Calculated properties

InTeCl in P21/c was studied in r²SCAN+rVV10, where its calculated density equals 4.98 g cm⁻³, its energy relative to the most stable decomposition products equals 1 meV per atom and its crystal binding energy relative to isolated atoms equals 3.04 eV atom⁻¹.

Y3SiO in Pnma was studied in r2SCAN, where its calculated density equals 4.96 g cm⁻³, its energy relative to the most stable decomposition products equals 76 meV per atom, its crystal binding energy relative to isolated atoms equals 5.61 eV atom⁻¹ and its N(E_F) equals 0.29 per eV per atom.

Within r2SCAN, LiNb2O5 in Cmcm is found to have a calculated density of 4.52 g cm⁻³, an energy relative to the most stable decomposition products of 50 meV per atom, a crystal binding energy relative to isolated atoms of 6.33 eV atom⁻¹ and a N(E_F) of 0.14 per eV per atom.

Within r²SCAN+rVV10, Al2TeSe2 in Cc is found to have a calculated density of 4.19 g cm⁻³, an energy relative to the most stable decomposition products of 46 meV per atom and a crystal binding energy relative to isolated atoms of 3.89 eV atom⁻¹.

Within r2SCAN, Sc3AsS2 in P-3m1 is found to have a calculated density of 4.07 g cm⁻³, an energy relative to the most stable decomposition products of 14 meV per atom, a crystal binding energy relative to isolated atoms of 5.42 eV atom⁻¹ and a N(E_F) of 0.46 per eV per atom.

Na4PbO4 in Cmcm was studied in r2SCAN, where its calculated density equals 4.31 g cm⁻³, its energy relative to the most stable decomposition products equals 39 meV per atom and its crystal binding energy relative to isolated atoms equals 3.47 eV atom⁻¹.

Ti5NbC5 in C2/m was studied in r²SCAN+rVV10, where its calculated density equals 5.28 g cm⁻³, its energy relative to the most stable decomposition products equals 32 meV per atom, its crystal binding energy relative to isolated atoms equals 7.28 eV atom⁻¹ and its N(E_F) equals 0.34 per eV per atom.

Within PBEsol, Sc4Se3S in Cmmm is found to have a calculated density of 4.90 g cm⁻³, an energy relative to the most stable decomposition products of 43 meV per atom and a N(E_F) of 0.50 per eV per atom.

Within rev-vdW-DF2, Zn2PN3 in Cmc21 is found to have a calculated density of 5.33 g cm⁻³ and an energy relative to the most stable decomposition products of -185 meV per atom.

Zr4Pt2N in Fd-3m was studied in r2SCAN, where its calculated density equals 10.43 g cm⁻³, its energy relative to the most stable decomposition products equals 1 meV per atom, its crystal binding energy relative to isolated atoms equals 6.87 eV atom⁻¹ and its N(E_F) equals 0.20 per eV per atom.

Within r2SCAN, Y3Rh2Au3 in P-62m is found to have a calculated density of 10.67 g cm⁻³, an energy relative to the most stable decomposition products of -1 meV per atom, a crystal binding energy relative to isolated atoms of 5.06 eV atom⁻¹ and a N(E_F) of 0.45 per eV per atom.

Within r²SCAN+U, ZnNiGe2O6 in C2/c is found to have a calculated density of 5.54 g cm⁻³ and an energy relative to the most stable decomposition products of 46 meV per atom.